Calculations on CaPd4In3 (space group P4/mmm) with r2SCAN yield a closest Pd–In contact distance of 2.80 Å and a closest Ca–Pd contact distance of 2.95 Å. Calculations on GeLi₂Te₄U (space group P2/m) with r²SCAN+rVV10 yield a closest Ge–Te contact distance of 2.99 Å, a closest Li–Te contact distance of 3.00 Å and a closest U–Te contact distance of 3.01 Å. With r2SCAN, we obtain for Al₃C₃Mn₄Nb₂ (space group C2/c) a closest Mn–C contact distance of 1.96 Å, a closest Nb–C contact distance of 2.18 Å and a first-neighbor distance r(Al–Al) of 2.58 Å. With r2SCAN, we obtain for Bi₂HfP₂Zr₃ (space group P3m1) a closest Hf–P contact distance of 2.58 Å, a closest Zr–P contact distance of 2.60 Å, a closest Hf–Bi contact distance of 3.01 Å and a closest Zr–Bi contact distance of 3.03 Å. With r²SCAN+rVV10, we obtain for CdCsNdTe₃ (space group Cmcm) a closest Cd–Te contact distance of 2.80 Å, a closest Nd–Te contact distance of 3.19 Å and a closest Cs–Te contact distance of 3.81 Å. With r2SCAN, we obtain for Ni₇P₂SiSn₂ (space group I4/mmm) a closest Ni–P contact distance of 2.16 Å, a first-neighbor distance r(Ni–Ni) of 2.46 Å, a closest Ni–Si contact distance of 2.46 Å and a closest Ni–Sn contact distance of 2.56 Å. Calculations on MnW₈ (space group I4/mmm) with r2SCAN yield a closest W–Mn contact distance of 2.71 Å and a first-neighbor distance r(W–W) of 2.71 Å. Calculations on LaUS3 (space group Pnma) with r2SCAN yield a closest U–S contact distance of 2.82 Å and a closest La–S contact distance of 2.88 Å. Calculations on F₅ORb₃Ru (space group I4mm) with r2SCAN yield a closest Ru–O contact distance of 1.77 Å, a closest Ru–F contact distance of 1.99 Å and a closest Rb–F contact distance of 2.60 Å. Calculations on CsRb2CuO2 (space group Pnnm) with r²SCAN+rVV10 yield a closest Cu–O contact distance of 1.79 Å, a closest Rb–O contact distance of 2.72 Å and a closest Cs–O contact distance of 3.31 Å. With r2SCAN, we obtain for GeNa₂S₄Si (space group Pmn2₁) a closest Si–S contact distance of 2.11 Å, a closest Ge–S contact distance of 2.30 Å and a closest Na–S contact distance of 2.74 Å. Calculations on Ti6ZnSn (space group Pm-3) with r2SCAN yield a first-neighbor distance r(Ti–Ti) of 2.51 Å, a closest Ti–Zn contact distance of 2.86 Å and a closest Ti–Sn contact distance of 2.89 Å. With r2SCAN, we obtain for SrZn₂ (space group I4₁/amd) a first-neighbor distance r(Zn–Zn) of 2.55 Å and a closest Sr–Zn contact distance of 3.35 Å. Calculations on InPu₂Rh₂ (space group P4/mbm) with r2SCAN yield a closest Pu–Rh contact distance of 2.78 Å and a closest Rh–In contact distance of 2.93 Å. With r2SCAN, we obtain for PtRhW₂ (space group P4/mmm) a closest Rh–Pt contact distance of 2.72 Å and a first-neighbor distance r(W–W) of 2.72 Å. Calculations on Ca4Cu5Sn3 (space group Cm) with r2SCAN yield a first-neighbor distance r(Cu–Cu) of 2.58 Å, a closest Cu–Sn contact distance of 2.64 Å and a closest Ca–Cu contact distance of 2.98 Å. With r²SCAN+rVV10, we obtain for Cl₄PRb (space group C2/m) a closest P–Cl contact distance of 2.05 Å and a closest Rb–Cl contact distance of 3.17 Å. With r2SCAN, we obtain for AlRh₅ (space group Cmmm) a closest Rh–Al contact distance of 2.68 Å and a first-neighbor distance r(Rh–Rh) of 2.68 Å. With r2SCAN, we obtain for AlCu₂NiS₄ (space group C2) a closest Ni–S contact distance of 2.23 Å, a closest Al–S contact distance of 2.26 Å and a closest Cu–S contact distance of 2.27 Å. With r2SCAN, we obtain for MoRh₃V₂ (space group P4/mmm) a closest V–Rh contact distance of 2.63 Å and a first-neighbor distance r(Mo–Mo) of 2.72 Å. With r²SCAN+rVV10, we obtain for AgPtSe₄ (space group Imma) a first-neighbor distance r(Se–Se) of 2.34 Å, a closest Pt–Se contact distance of 2.49 Å and a closest Ag–Se contact distance of 2.50 Å. With r²SCAN+rVV10, we obtain for K2GeSe2S (space group P-1) a closest Ge–S contact distance of 2.29 Å, a closest Ge–Se contact distance of 2.30 Å and a closest K–Se contact distance of 3.25 Å. Calculations on Ba₆Mg₅Zn (space group Cmmm) with r2SCAN yield a closest Ba–Zn contact distance of 3.62 Å and a closest Ba–Mg contact distance of 3.67 Å. With r2SCAN, we obtain for Ta4Rh5In (space group P4/mmm) a closest Ta–Rh contact distance of 2.74 Å and a closest Rh–In contact distance of 2.82 Å.